1. Ti4PbGe (space group P-6m2, #187): RPA@r²SCAN excess enthalpy over a mechanical mixture of P63/mmc Ti2Ge and P63/mmc Ti2Pb 60.39 meV/atom
2. Ti8Pb3Ge (space group Imm2, #44): HISS (remark: doubtful: it includes the strain energy of another functional's geometry) excess enthalpy over a mechanical mixture of P63/mmc Ti2Ge and P63/mmc Ti2Pb 17.12 meV/atom